Calculated properties

baddeleyite-type hafnia, Cu–Ca complex (Cu_{i}–Ca_{Hf}), charge 0, spin 1/2, about C1 symmetry, nucleus: O with 1 Cu at 1.90 Å, 2 Hf at 2.06 to 2.14 Å and 1 Ca at 2.33 Å, 1.9 Å from the atom with the most spin by r2SCAN on HSE06 geometries (remark: in a test radical the isotropic part was over 25% off the all-electron value) → isotropic ¹⁷O hyperfine coupling a -46.7 MHz, axial ¹⁷O hyperfine coupling b (A∥ = a + 2b) -16.8 MHz